ScFeAl$_{2}$ (No. 63), (100)-layered antiferromagnetic order / DFT-r2SCAN / net spin moment 0.0 μB per atom
FeCo4Sn5 (P4/mmm) / DFT-r2SCAN / net spin moment 0.5 μB per atom
ScPd$_{2}$Co (No. 123) / SCAN+rVV10 / net spin moment 0.4 μB per atom
Nb$_{3}$WCo$_{2}$Ge$_{3}$ (No. 38) / DFT-PBEsol / net spin moment 0.0 μB per atom
YFe$_{2}$Ge$_{2}$ (No. 139) / DFT-HSE06 / net spin moment 1.1 μB per atom
TaTiCo$_{6}$ (No. 25) / DFT-PBEsol / net spin moment 0.6 μB per atom
LaMnGe (No. 129), uniaxially strained by -1% along [001] / DFT-r2SCAN (remark: doubtful: it relaxed to a cell whose proportions differ from the given one's by over 8%) / net spin moment 1.3 μB per atom
NbFeBC (No. 129) / GAM / net spin moment 0.5 μB per atom